Computed values

crystal  case  method  remark  Si-H bond length in the transition state (breaking bond) [angstrom]  modulus of the imaginary harmonic frequency of the transition structure on a rigid slab [cm-1]  Bader charge on the adsorbate in the transition state (net) [e]  zero-point vibrational energy correction to the forward reaction barrier [eV]
SiH3Cl(a) → SiH2Cl(a) + H(a) on Si-terminated TaSi2(10-12) predosed to a coverage of 7.9 Br atoms/nm²  cell cross-section 1.53 nm^2  rev-vdW-DF2  the layer has a lower arrangement that the search missed; the surface itself rearranges; may include a further rebuilding of the surface  1.99  146  -0.38  -0.03